LAK ΔSCF on r2SCAN geometries predicts that a Ga atom (with a share of the trapped electrons; neighbours O at 1.87, 1.90 and 1.98 Å; nearest metal In at 2.66 Å; 1.6 Å from the defect) at an O vacancy (charge 0; the missing O was bonded to 1 In and 2 Ga; nearest metals Ga at 1.6 Å, In at 1.9 Å, Ga at 2.4 Å, Zn at 2.8 Å and In at 3.6 Å) in amorphous mixed oxide of indium, gallium and zinc in the atomic proportions 1:2:1 (remark: not checked against measurements; a learned potential made the glass) has a Ga 2p BE shift vs. mean Ga BE of the defect-free film of -0.44 eV. HSE06 ΔSCF on r2SCAN geometries predicts that a Ga atom (neighbours O at 1.85, 1.86 and 1.95 Å; H at 1.61 Å; nearest metal Ga at 3.11 Å; 1.61 Å from the defect) at an O vacancy holding two H (charge +2; as one H on metal and a hydroxyl; the missing O was bonded to 2 Ga and 1 Zn; nearest metals Ga at 1.8 Å, Ga at 1.9 Å, Zn at 2.6 Å, Ga at 2.9 Å and Ga at 3.7 Å) in amorphous mixed oxide of indium, gallium and zinc in the atomic proportions 1:4:1 (remark: not checked against measurements; a learned potential made the glass; without the cell's charged background, about 0.2 eV higher per unit of positive charge) has a Ga 2p BE shift vs. mean Ga BE of the defect-free film of 0.13 eV. HSE06 ΔSCF on r2SCAN geometries gives Pd on Ga's site in β-Ga2O3 (C2/m) (charge +1, on the Ga site with 6 O at 1.94 to 2.07 Å, atom: Ga with 6 O at 1.91 to 2.12 Å, 3.1 Å from the defect) (remark: such values missed their lab check, which had only other elements) a Ga 2p XPS chemical shift vs. the equivalent site in the defect-free crystal of 0.42 eV and a Ga 2p XPS chemical shift vs. the mean of all gallium sites in the defect-free crystal of 0.38 eV. r2SCAN ΔSCF gives a Ga atom (neighbours O at 1.88, 1.92, 1.93, 1.94 and 1.97 Å; nearest metal Ga at 2.79 Å; 2.29 Å from the defect) at interstitial H (charge +1; as a hydroxyl; nearest metals Ga at 2.3 Å, Ga at 2.3 Å, Ga at 2.5 Å, Ga at 3.3 Å and Ga at 3.3 Å) in amorphous GaZnO_x (Ga/Zn = 5/1) (remark: not checked against measurements; a learned potential made the glass; without the cell's charged background, about 0.2 eV higher per unit of positive charge) a Ga 2p BE shift vs. mean Ga BE of the defect-free film of 0.35 eV. PBEsol ΔSCF on r2SCAN geometries gives As on Ga's site next to Be on Ga's site in zinc-blende GaAs (F-43m) (charge +1, atom: Ga with 4 As at 2.44 to 2.51 Å, 4.1 Å from the defect) (remark: such values missed their lab check, which had only other elements; one k-point can split like atoms by about 0.3 eV) a Ga 2p XPS chemical shift relative to the defect-free host of 0.32 eV. HSE06 ΔSCF on r2SCAN geometries predicts that a Ga atom (neighbours O at 1.82, 1.86 and 1.86 Å; H at 1.61 Å; nearest metal Ga at 3.02 Å; 1.61 Å from the defect) at an O vacancy holding one H (charge -1; as H on metal; the missing O was bonded to 3 Ga; nearest metals Ga at 1.9 Å, Ga at 2.1 Å, Ga at 2.4 Å, Ga at 2.7 Å and Ga at 3.4 Å) in amorphous In-Ga oxide (In:Ga = 1:2) (remark: not checked against measurements; a learned potential made the glass; it may ionize in a larger cell; metals trap two of the electrons, and in HSE06 such forms are almost never as stable as charge +1; without the cell's charged background, about 0.2 eV higher per unit of positive charge) has a Ga 2p BE shift vs. mean Ga BE of the defect-free film of -0.07 eV. HSE06 ΔSCF on r2SCAN geometries gives a metal with a share of the trapped electrons at interstitial H (charge -1; with two electrons trapped on metals) in amorphous mixed oxide of indium, gallium and zinc in the atomic proportions 2:1:2 (remark: not checked against measurements; a learned potential made the glass; without the cell's charged background, about 0.2 eV higher per unit of positive charge; some sites may ionize in a larger cell; most sites include a lasting rearrangement of the glass; most sites are probably less stable than at charge +1) a Ga 2p binding energy minus its mean value in the defect-free film (averaged over 4 Ga sites) of -0.42 eV, a minimum Ga 2p core-level shift (CLS) across 4 Ga sites, referenced to the mean Ga binding energy in the defect-free film of -0.85 eV and an Eb(Ga 2p, highest of 4 Ga sites) − Eb(Ga 2p, defect-free film mean) of -0.19 eV. PBEsol ΔSCF on HSE06 geometries predicts that a Ga atom (bonded to 2 N at 1.86 to 1.88 Å and 1 O at 1.91 Å; 1.8 Å from the defect's centre; 1.0 Å into the GaN from the interface at the Ga face (0001) of GaN) at an N vacancy (charge +3; 1.3 Å into the GaN from the interface at the Ga face (0001) of GaN) in a stack of SiO2 on the polar faces of GaN (remark: atoms' shifts narrowly missed their lab check; one small model of the interface; includes a wider rearrangement of the stack; atoms move off their sites; a final state kept from drawing electrons into an empty level; not converged with the cell's size) has an EB(Ga 2p) − ⟨EB⟩(Ga 2p inside defect-free GaN) of 2.25 eV and an initial-state part of ΔEB(Ga 2p) w.r.t. the mean EB of interior sites in GaN with the defect absent of 2.15 eV.